Calculated properties

monoclinic BaSrY2S5 in C2/m | r²SCAN | average volume per atom 26.9 A^3/atom
CrAu7Bi in C2/m | r²SCAN | average volume per atom 19.4 A^3/atom
Cu5O4F in Cmmm | r²SCAN | average volume per atom 11.8 A^3/atom
tetragonal Bi4Fe2O9 in P-421c | r2SCAN+U | average volume per atom 14.5 A^3/atom